First-principles data

Ga4RhLaGe2 (#123) was studied in r²SCAN, where its reflectance (450 nm) equals 54 %, its reflectance (550 nm) equals 55 %, its reflectance (633 nm) equals 60 % and its reflectance (650 nm) equals 60 %. Within r2SCAN+SOC, TiTeO3F2 (P21/m) is found to have a valence spin splitting of 0.00 meV, a valence spin splitting coefficient α of 0.00 eV Å, a conduction spin splitting of 0.00 meV and a conduction spin splitting coefficient α of 0.00 eV Å. Ba2ZrO3 (Immm) was studied in r²SCAN (remark: metallic, and in good metals electrons carry most of the heat), where its bulk over shear modulus equals 1.88, its longitudinal sound speed equals 4.88 km/s, its transverse sound speed equals 2.72 km/s, its mean sound speed equals 3.03 km/s, its Debye temperature equals 337 K and its minimum lattice thermal conductivity equals 0.80 W/(m K). Within r2SCAN+rVV10, Ag3Ba2Se2S2 (#139) is found to have a volume of 24.6 Å³/atom.